Calculations on the La₀.₈Sc₀.₂O₁.₅/MoS₂ monolayer heterojunction with r²SCAN (remark: a learned potential made the glass; this method failed its lab check) yield an insulator density of 5.677 g/cm³ and an insulator's optical permittivity of 4.173.
With r²SCAN, we obtain for the Si₀.₈La₀.₂O₁.₁₆N₀.₅/GaN heterojunction (remark: a learned potential made the glass) an insulator density of 3.367 g/cm³ and an insulator's optical permittivity of 3.015.
With r²SCAN, we obtain for the Ta₀.₉Sn₀.₁O₂.₄₅/GaN heterojunction (remark: a learned potential made the glass) an insulator density of 6.741 g/cm³ and an insulator's optical permittivity of 3.828.
With r²SCAN, we obtain for the La₀.₉Si₀.₁O₁.₅₅/GaAs heterojunction (remark: a learned potential made the glass; this method failed its lab check) an insulator density of 5.859 g/cm³ and an insulator's optical permittivity of 4.003.
With r²SCAN, we obtain for the Pr₀.₉Sc₀.₁O₁.₅/GaN heterojunction (remark: a learned potential made the glass) an insulator density of 5.990 g/cm³ and an insulator's optical permittivity of 4.099.
Calculations on the Ti₀.₆Mg₀.₄O₁.₆/GaN heterojunction with r²SCAN (remark: a learned potential made the glass) yield an insulator density of 3.308 g/cm³ and an insulator's optical permittivity of 4.032.
Calculations on the Al₀.₅In₀.₅O₁.₀₉N₀.₂₇/GaN heterojunction with r²SCAN (remark: a learned potential made the glass) yield an insulator density of 4.878 g/cm³ and an insulator's optical permittivity of 3.952.
With r²SCAN, we obtain for amorphous Lu0.7Ga0.3O1.09N0.27 on Si (remark: a learned potential made the glass; this method failed its lab check) an insulator density of 8.385 g/cm³ and an insulator's optical permittivity of 4.072.
Calculations on the B₀.₉Al₀.₁O₁.₅/4H-SiC heterojunction with r²SCAN (remark: a learned potential made the glass) yield an insulator density of 1.621 g/cm³ and an insulator's optical permittivity of 1.967.
With r²SCAN, we obtain for the Zr₀.₆Sm₀.₄O₁.₈/4H-SiC heterojunction (remark: a learned potential made the glass) an insulator density of 6.095 g/cm³ and an insulator's optical permittivity of 4.276.
Calculations on the La₀.₇Be₀.₃O₀.₈₂N₀.₃₅/GaSb heterojunction with r²SCAN (remark: a learned potential made the glass; this method failed its lab check) yield an insulator density of 5.632 g/cm³ and an insulator's optical permittivity of 4.814.
With r²SCAN, we obtain for the La₀.₆Ca₀.₄O₁.₃/Ge heterojunction (remark: a learned potential made the glass; this method failed its lab check) an insulator density of 4.748 g/cm³ and an insulator's optical permittivity of 3.702.
Calculations on the Hf₀.₆Si₀.₄O₁.₂₂N₀.₅₂/4H-SiC heterojunction with r²SCAN (remark: a learned potential made the glass) yield an insulator density of 6.649 g/cm³ and an insulator's optical permittivity of 3.990.
Calculations on the Ba₀.₈Ti₀.₂O₁.₂/4H-SiC heterojunction with r²SCAN (remark: a learned potential made the glass) yield an insulator density of 4.785 g/cm³ and an insulator's optical permittivity of 3.416.
Calculations on the Si₀.₈Tm₀.₂O₁.₉/4H-SiC heterojunction with r²SCAN (remark: a learned potential made the glass) yield an insulator density of 3.368 g/cm³ and an insulator's optical permittivity of 2.357.
With r²SCAN, we obtain for the Hf₀.₉P₀.₁O₂.₀₅/GaN heterojunction (remark: a learned potential made the glass) an insulator density of 7.890 g/cm³ and an insulator's optical permittivity of 3.759.
Calculations on the Ta₀.₆Al₀.₄O₂.₁/4H-SiC heterojunction with r²SCAN (remark: a learned potential made the glass) yield an insulator density of 5.587 g/cm³ and an insulator's optical permittivity of 3.299.
With r²SCAN, we obtain for the Zn₀.₈La₀.₂O₁.₁/MoSe₂ monolayer heterojunction (remark: a learned potential made the glass; this method failed its lab check) an insulator density of 5.590 g/cm³ and an insulator's optical permittivity of 4.070.
With r²SCAN, we obtain for the Al₀.₅Ta₀.₅O₁.₄₅N₀.₃₆/4H-SiC heterojunction (remark: a learned potential made the glass) an insulator density of 5.864 g/cm³ and an insulator's optical permittivity of 3.934.
With r²SCAN, we obtain for the Zr₀.₉Si₀.₁O₂/GaN heterojunction (remark: a learned potential made the glass) an insulator density of 4.915 g/cm³ and an insulator's optical permittivity of 4.237.
With r²SCAN, we obtain for the Dy₂Mg₂O₅/GaN heterojunction (remark: a learned potential made the glass) an insulator density of 6.246 g/cm³ and an insulator's optical permittivity of 3.483.
Calculations on amorphous AlSmO3 on InGaAs2 with r²SCAN (remark: a learned potential made the glass; this method failed its lab check) yield an insulator density of 5.323 g/cm³ and an insulator's optical permittivity of 3.332.
Calculations on amorphous Si0.6Hf0.4O2 on 4H-SiC with r²SCAN (remark: a learned potential made the glass) yield an insulator density of 4.301 g/cm³ and an insulator's optical permittivity of 2.578.
With r²SCAN, we obtain for the Zr₀.₉Ti₀.₁O₂/Si heterojunction (remark: a learned potential made the glass; this method failed its lab check) an insulator density of 5.157 g/cm³ and an insulator's optical permittivity of 4.598.
Calculations on amorphous MgZrO3 on Ge with r²SCAN (remark: a learned potential made the glass; this method failed its lab check) yield an insulator density of 4.395 g/cm³ and an insulator's optical permittivity of 3.787.
Calculations on the Ca₂Ga₂O₅/4H-SiC heterojunction with r²SCAN (remark: a learned potential made the glass) yield an insulator density of 3.841 g/cm³ and an insulator's optical permittivity of 3.170.
With r²SCAN, we obtain for amorphous Mg0.8Zn0.2O0.73N0.18 on GaN (remark: a learned potential made the glass) an insulator density of 3.312 g/cm³ and an insulator's optical permittivity of 3.636.
With r²SCAN, we obtain for the Si₀.₆P₀.₄O₂.₂/GaN heterojunction (remark: a learned potential made the glass) an insulator density of 2.073 g/cm³ and an insulator's optical permittivity of 2.036.
With r²SCAN, we obtain for the B₀.₉Mg₀.₁O₀.₈₈N₀.₃₈/Ge heterojunction (remark: a learned potential made the glass; this method failed its lab check) an insulator density of 1.790 g/cm³ and an insulator's optical permittivity of 2.338.
With r²SCAN, we obtain for the Tm₀.₇Al₀.₃O₁.₂₉N₀.₁₄/GaN heterojunction (remark: a learned potential made the glass) an insulator density of 7.648 g/cm³ and an insulator's optical permittivity of 3.721.
Calculations on the Si₀.₈Nd₀.₂O₁.₉/GaN heterojunction with r²SCAN (remark: a learned potential made the glass) yield an insulator density of 3.205 g/cm³ and an insulator's optical permittivity of 2.497.
With r²SCAN, we obtain for the Sc₀.₆La₀.₄O₁.₅/GaN heterojunction (remark: a learned potential made the glass) an insulator density of 4.844 g/cm³ and an insulator's optical permittivity of 4.187.